Task: estimate the DD-PBE0 on HSE06 geometries result for interstitial Mo in diamond cubic Si [Fd-3m] (charge +1, spin 1/2, about C3v symmetry, nucleus: Si with 4 Si at 2.35 to 2.36 Å, 4.52 Å from the atom with the most spin, mean of 3 alike) (remark: sensitive to the k-mesh).
Answer: net unpaired spin inside the atomic Voronoi polyhedron 0.002 electrons

Q: What does PBEsol on HSE06 geometries give for Be replacing Si in α-quartz SiO2 (charge -1, spin 1/2, about C1 symmetry, nucleus: Si with 4 O at 1.61 to 1.63 Å, 3.51 Å from the atom with the most spin)?
A: The net unpaired spin inside the atomic Voronoi polyhedron is 0.006 electrons.

Q: What does r²SCAN on HSE06 geometries give for Sb replacing N in beta-Si3N4 [No. 176] (charge -1, spin 1/2, on the N site with 3 Si at a mean 1.74 Å, about Cs symmetry, nucleus: Si with 4 N at 1.68 to 1.75 Å, 3.1 Å from the atom with the most spin, mean of 2 alike) (remark: this charge is never the stable one)?
A: The net unpaired spin inside the atomic Voronoi polyhedron is 0.031 electrons.

Task: estimate the r²SCAN on HSE06 geometries result for a vacancy–vacancy defect pair (v_C–v_Si) in 4H-SiC (4H polytype, charge +1, spin 3/2, on the hexagonal site of C and the hexagonal site of Si, about C3v symmetry, nucleus: Si with 4 C at 1.88 to 1.89 Å, 3.58 Å from the atom with the most spin, mean of 3 alike) (remark: a state with opposed spins is lower; not HSE06's ground state).
Answer: net unpaired spin inside the atomic Voronoi polyhedron 0.000 electrons

Q: What does HSE give for the Co interstitial in monoclinic HfO2 [No. 14] (charge +1, spin 1, about Ci symmetry, nucleus: Co with 4 O at 2.00 to 2.04 Å and 2 Hf at 2.48 Å, part of the defect and with the most spin)?
A: The net unpaired spin inside the atomic Voronoi polyhedron is 1.917 electrons, the net s-electron spin within the atom's projector augmented-wave sphere is 0.011 electrons, the l = 1 component of the spin population in the atom's PAW sphere is 0.005 electrons and the atomic d spin population ρ_d (PAW sphere) is 1.886 electrons.